## Ca3Ni4Si4N3 in I4/mmm
MACE-MPA-0 (machine-learned potential) results
formation energy from the elements: -0.85 eV/atom

## rhombohedral Bi3Se4 in R-3m, No. 166, 2D sheet, N = 2 layers
DFT-LDA results
D(E) averaged from about 0.2 eV below to about 0.2 eV above E_F: 0.390 states/eV per atom